First-principles data

tetragonal SrAg₂GeSi [I4mm] was studied in HISS, where its computed band gap equals 0.00 eV. monoclinic YNbSe₄ [C2/c] (-1% (010) biaxial strain) was studied in DFT-PBEsol (remark: without LO-TO splitting), where its highest optical phonon frequency at Γ equals 278 1/cm. Within DFT-r2SCAN, orthorhombic Ca₃SiO [Imma] (+2% biaxial (001) strain at constant perpendicular cell length) (remark: without LO-TO splitting) is found to have a highest optical phonon frequency at Γ of 375 1/cm. Within DFT-r2SCAN, Al4NAs3 [Pmm2] is found to have a density ρ of 3.786 g/cc, an avg. NN distance rNN of 2.186 angstrom, an a of 3.778 angstrom, a lattice constant b of 7.677 angstrom, a cell parameter along the c axis of 5.243 angstrom and an average first-shell bond length around the Al site of 2.210 angstrom. Within rMS-RPBEl, beta-Nb₂N [P3̄1m] is found to have a DOS near EF (about ±0.2 eV) of 0.383 states/eV per atom. rhombohedral Nb₂AlC [R3m] was studied in DFT-PBEsol, where its basal-plane ρλ equals 9.407 10⁻¹⁶ Ω m² and its ρλ along the c-axis equals 42.63 10⁻¹⁶ Ω m². Within DFT-PBEsol, HfTiNbSn [P4mm] is found to have a formation energy of -0.30 eV/atom. triclinic CdIn₂SeTe₃ [P1] was studied in MS0, where its hole effective mass (harmonic mean over directions) equals 0.257 m₀.